Computed values

[ωB97M-V//ωB97X-D3(BJ)] unimolecular decomposition CoI(CO)⁻ → I⁻ + Co(CO) in vacuum (remark: not checked against measurements; unsure, as CCSD(T) disagrees; spin-contaminated): 0 K dissociation energy = 2.27 eV
[r2SCAN] low-density non-crystalline InGaZnO4 (mass density 5.24 g/cm³), In atom (bonded to 5 O; 2.85 Å from the defect) at interstitial H (charge -1; as H on metal; nearest metals In at 1.8 Å, In at 2.9 Å, Zn at 3.3 Å, In at 3.4 Å and Zn at 3.5 Å) (remark: not checked against measurements; a learned potential made the glass; usually not the lowest form at this charge; without the cell's charged background, about 0.2 eV higher per unit of positive charge; with the core hole its sign may differ): In 1s binding energy shift in the initial-state approximation, relative to the In mean in the pristine film = -0.12 eV, initial-state chemical shift of the In 1s XPS binding energy from the same atom's defect-free value = -0.20 eV